Calculated properties

Task: estimate the r²SCAN on HSE06 geometries result for F on O's site next to Nb on Zr's site in monoclinic ZrO2 (P21/c) (charge +1, spin 1/2, on the O site with 3 Zr at a mean 2.09 Å, about C1 symmetry, nucleus: Zr with 7 O at 2.05 to 2.26 Å, 3.4 Å from the atom with the most spin) (remark: not checked against measurements).
Answer: quadrupolar coupling constant of ⁹¹Zr -26.2 MHz

Q: What does DD-PBE0 on HSE06 geometries give for La on Zr's site next to a vacancy of O in HfZrO4 (Pc) (polar orthorhombic phase, Hf and Zr in alternate (001) planes, charge 0, spin 1/2, on the O site with 1 Hf and 2 Zr at a mean 2.11 Å, about C1 symmetry, nucleus: Zr with 6 O at 2.02 to 2.24 Å, 3.58 Å from the atom with the most spin)?
A: The quadrupolar coupling constant of ⁹¹Zr is -31.6 MHz and the Voronoi spin population of the atom is 0.192 electrons.

Task: estimate the DD-PBE0 on HSE06 geometries result for the (Ta_Hf + Zr_Hf) complex in monoclinic HfO₂ (charge 0, spin 1/2, about C1 symmetry, nucleus: Zr with 7 O at 2.04 to 2.28 Å, part of the defect, 3.4 Å from the atom with the most spin) (remark: not checked against measurements).
Answer: quadrupolar coupling constant of ⁹¹Zr -20.2 MHz

Task: estimate the PBEsol on HSE06 geometries result for Al_Si in zircon (ZrSiO₄) (charge 0, spin 1/2, about Cs symmetry, nucleus: Zr with 8 O at 2.10 to 2.36 Å, 2.36 Å from the atom with the most spin) (remark: a lower, rearranged state exists).
Answer: quadrupolar coupling constant of ⁹¹Zr -13.8 MHz and Voronoi spin population of the atom -0.008 electrons